Simulation summary

r2SCAN+D3(BJ) predicts that VPtS4 (space group C2/m) has a formation energy of -0.78 eV per atom. DFT (r2SCAN) gives Nb3VO10 (niobium vanadium oxide) (space group No. 1) a formation energy of -2.82 eV per atom. hybrid DFT (HSE06) gives the (110) surface of RbNa2Bi (space group Fm-3m) (11.3 Å film) a calculated band gap of 0.38 eV. DFT (r2SCAN) predicts that a neutral missing Sr atom (5-fold site) in intermetallic Sr5Al6 (space group No. 187) (33-atom simulation cell) has a mean outward shift of the defect site's first shell of neighbours of -0.019 Å and a largest shift of a host atom of 0.186 Å. DFT (r2SCAN) gives the (110) surface of Ca2Cr3O8 (calcium chromium oxide) (space group No. 12) (slab thickness = 10.2 Å) a largest spin moment on one atom of 2.409 μB. PET-OMat-S (machine-learned potential) predicts that a neutral Au interstitial in intermetallic LaAu4Ga3 (space group No. 123) (32-site supercell, all Δμ = 0 relative to the elemental phases) has a formation energy of 0.14 eV. r2SCAN+SOC predicts that Ti13Mo13Si2C24 (space group No. 146) (pair in the close arrangement) (remark: doubtful: it includes the strain energy of another functional's geometry) has an interaction energy of the pair (negative for attraction) of -3.336 eV. DFT (PBEsol) predicts that In2Ta2CO7 (space group No. 2) (pair in the close arrangement) has an interaction energy of the pair (negative for attraction) of -5.588 eV.